Calculated properties

Hf₃TiC₂N₂ (P4mm, tetragonal) by SCAN -> density of states within about 0.2 eV of the Fermi level 0.226 states/eV per atom
CaLa₃ (P6̄m2, hexagonal), keeping the CaY₃ lattice by r2SCAN-L -> density of states within about 0.2 eV of the Fermi level 1.609 states/eV per atom